First-principles data

Q: What does rev-vdW-DF2 give for a 3-atom Cu cluster on graphene (unreacted with the surface) (remark: the same calculation in r2SCAN+rVV10 missed its lab check)?
A: The energy of the heaped or upright form less the flat-lying form is -0.60 eV.

Task: estimate the transition-state theory on PBE0-D3(BJ) result for the gas-phase reaction SiH2Br2 + H2O → SiH2Br(OH) + HBr (remark: not checked against measurements; the barrier from the reactants' complex may be much higher).
Answer: log10(k<sub>obs</sub>/s⁻¹) under pseudo-first-order conditions, 100 Pa co-reactant, 200 °C -2.2, log10(k<sub>obs</sub>/s⁻¹) under pseudo-first-order conditions, 100 Pa co-reactant, 300 °C -1.4 and log10(k<sub>obs</sub>/s⁻¹) under pseudo-first-order conditions, 100 Pa co-reactant, 400 °C -0.8

Task: estimate the HSE06-D3(BJ)//r2SCAN+rVV10 result for a full inhibitor layer of butyltrihydroxysilane (bound by Si(nBu)(OH)3 + OH* → SiC4H11O3* + H2O) on amorphous HfO<sub>2</sub> with 6.7×10¹⁴ OH/cm² (in-plane cell area 1.19 nm², areal density of 4.2 molecules/nm²) (remark: r2SCAN+rVV10 missed its lab check on layers' densities and losses; one patch of a glass that a learned potential made; sensitive to the site; some protons have moved).
Answer: mean ΔE<sub>r</sub> per molecule -1.17 eV and reaction energy of putting back the most weakly held molecule -0.60 eV

Q: What does transition-state theory on optB88-vdW//r2SCAN+rVV10 give for the reaction InMe3 → InMe2* + Me* (InMe3 = trimethylindium) at a full inhibitor layer of butanethiol (bound by BuSH → C4H9S* + ½ H2; 5.9 per nm²) on clean Mo(110) surface (A = 1.54 nm², P = 10 Pa) (remark: not checked against measurements; a higher saddle may lie on the way; from a constrained structure, not a true saddle; the inhibitors move aside, over an unknown barrier; with estimated vibrations)?
A: The E<sub>a</sub>(from adsorbed state, 250 °C) in the Arrhenius rate law is 2.40 eV, the log10 of the surface reaction rate constant relative to the adsorbed state, k in s⁻¹, T = 250 °C is -12.4, the log10(k_−1/s⁻¹) for the reverse step at 250 °C is 9.2 and the base-10 logarithm of the per-site forward rate in s⁻¹ at 250 °C, assuming no reverse reaction is -20.3.

Task: estimate the r2SCAN+rVV10 result for 4H-structured LaScO<sub>3</sub> (sp. gr. P31c, zero applied stress) (remark: not checked against measurements; the 4H hexagonal cell's phonons weren't tested).
Answer: mean distance between lanthanum and its coordinating neighbours 2.456 Å, ECoN(La) 5.6, mean distance between scandium and its coordinating neighbours 2.095 Å and ECoN(Sc) 5.8

Q: What does HSE06-D3(BJ)//r2SCAN+rVV10 with a ωB97M-V cluster correction give for the etch step (*Si)2(*SiBr)SiBr + H(g) → Si-H-Si, with the radical bridging the two atoms whose bond has parted (H• breaking the Si-Si back bond) on mono-Br-terminated Si(100)-(2×1) (one Br bonded to each dimer atom) (surface area of 1.18 nm² per cell) (remark: not checked against measurements)?
A: The adsorption energy of the unreacted molecule (negative = exothermic) is 0.01 eV and the reaction energy from the separated reactants to the product is -0.59 eV.

Q: What does r2SCAN meta-GGA give for H trapped at a vacancy in W (Im-3m) (vacancies in equilibrium, under 1 bar of H2, if no compound forms) (remark: not checked against measurements; it has a very soft mode at the vacancy, so its vibrations are rough)?
A: The log10 of the equilibrium concentration of dissolved H in atoms per host atom at 100 °C is -45.1, the log10 of the equilibrium concentration of dissolved H in atoms per host atom at 400 °C is -25.9 and the log10 of the equilibrium concentration of dissolved H in atoms per host atom at 800 °C is -16.9.

Task: estimate the r2SCAN+rVV10 result for EtSH adsorbed on chlorinated rutile TiO2(110), with 2.6 terminal Cl and 2.6 bridging Cl per nm² (non-dissociative adsorption, θ = 0.87 nm⁻²) (remark: not checked against measurements; depends on the slab's thickness).
Answer: energy of adsorption, negative when adsorption is favorable -1.29 eV

Q: What does HSE06-D3(BJ)//r2SCAN+rVV10 give for the etch step (*Ge)2(*SiH)GeF + HF(g) → (*Ge)2GeF2 + *SiH2 (HF breaking the Ge-Si dimer bond) on Si<sub>0.5</sub>Ge<sub>0.5</sub>(100) (2×1) reconstruction with one H on each atom of the dimers (surface area of 1.22 nm² per cell) (remark: r2SCAN+rVV10 missed its lab check on barriers; one random arrangement of the alloy)?
A: The E<sub>a</sub> from the adsorbed state is 1.59 eV, the relative energy of the transition state, with the separated reactants as zero is 1.18 eV and the reverse barrier is 1.80 eV.

Q: What does PBEsol + Landauer transport give for N at the (11-24)[1-100] symmetric tilt grain boundary in hcp Ru (interstitial, 1.55 solute atoms per nm²) (remark: the same calculation in r2SCAN missed its lab check on pure metals' clean boundaries; may not be converged)?
A: The added area-specific resistance vs. the undoped boundary is -0.091 fΩ m², the area-normalized resistance is 0.650 fΩ m², the ⟨R⟩, average electron reflection probability is 53.3 % and the conductance per area from the Landauer formula is 0.8200 ×10¹⁵ S/m².

Q: What does HSE06 hybrid DFT give for the point defect Rh<sub>Si</sub> in 3C-silicon carbide (F-43m, cubic) (remark: less sure for a partly filled d or f shell; a lower state may be missing; a charge may not be stable)?
A: The (-1/0) thermodynamic transition level above the valence band edge is 2.18 eV and the (-1/0) thermodynamic transition level below the conduction band edge is 0.05 eV.

Q: What does rev-vdW-DF2 give for SiCl<sub>3</sub>N(CH<sub>3</sub>)<sub>2</sub>(ads) → SiCl<sub>2</sub>N(CH<sub>3</sub>)<sub>2</sub>(ads) + Cl(ads) on Si-terminated RhSi(011) (MnP type, axes b < a < c) (remark: this method missed its lab check)?
A: The transition-state energy relative to the adsorbed reactant is 0.44 eV and the E<sub>TS</sub> relative to the gas-phase reactant is -0.58 eV.

Q: What does r2SCAN-D4//PBE0-D3(BJ) give for the gas-phase reaction Ni(EtCp)2 → Ni(EtCp) + EtCp (remark: not checked against measurements)?
A: The bond dissociation energy at 298 K (as an enthalpy) is 370.1 kJ mol⁻¹.

Q: What does HSE06 hybrid DFT give for missing O atom with 2 H atoms added, near the boundary of amorphous Al<sub>2</sub>O<sub>3</sub> on amorphous InGa<sub>3</sub>Zn<sub>2</sub>O<sub>8</sub> (z = 5.2 Å into amorphous Al<sub>2</sub>O<sub>3</sub>, with z = 0 at interface 1) (remark: one site in one model; not checked against measurements)?
A: The E<sub>bind</sub>(2 H) referenced to free atoms, positive for binding, q = +1 for both initial and final states is 3.68 eV and the E<sub>bind</sub>(2 H) referenced to free atoms, positive for binding, q = 0 for both initial and final states is 5.27 eV.

Task: estimate the HSE06 hybrid DFT result for a normal As–As bond in the vicinity of the In<sub>0.5</sub>Ga<sub>0.5</sub>As(001)/Al<sub>2</sub>O<sub>3</sub> interface (In<sub>0.5</sub>Ga<sub>0.5</sub>As with As termination) (1.2 Å into the In0.5Ga0.5As from interface 2, the lower As-terminated (001) face of In0.5Ga0.5As against Al2O3, at a site bonded to 1 Al + 1 As + 1 Ga + 1 In) (remark: one site in one model; one charge is only metastable; a lower state of another sort isn't counted; includes a wider rearrangement of the stack; this method missed its lab check).
Answer: +1/0 trap level above the In<sub>0.5</sub>Ga<sub>0.5</sub>As valence band edge -0.22 eV, (+1/0) charge transition level below the CBM of In<sub>0.5</sub>Ga<sub>0.5</sub>As 0.74 eV, thermodynamic transition level ε(+1/0) relative to the valence band maximum of amorphous Al<sub>2</sub>O<sub>3</sub> 3.36 eV and E<sub>CBM</sub>(a-Al<sub>2</sub>O<sub>3</sub>) − ε(+1/0) 2.08 eV

Q: What does harmonic transition-state theory on rev-vdW-DF2 give for dissociation of adsorbed cyclo[CH(SiH<sub>2</sub>)CHCHCHCH] into adsorbed Cp and adsorbed SiH<sub>2</sub> on Ru/Si-terminated CsCl-type RuSi(110) (remark: this method missed its lab check on barriers)?
A: The log10 k<sub>fwd</sub> (s⁻¹) at 200 °C is 5.4, the log10 k<sub>fwd</sub> (s⁻¹) at 300 °C is 7.0, the log10 k<sub>fwd</sub> (s⁻¹) at 400 °C is 8.1 and the common logarithm of the rate constant of the back reaction in s⁻¹ per site, at 300 °C and unit coverages is 11.3.